First-principles data

| formula | space group | functional | remark | energy of mixing from Cs4TeHI and Rb4TeHI in the I4mm structure [meV/atom] |
|---|---|---|---|---|
| Rb3CsTeHI | Imm2 | r²SCAN+D3(BJ) | doubtful: it includes the strain energy of another functional's geometry | 21.26 |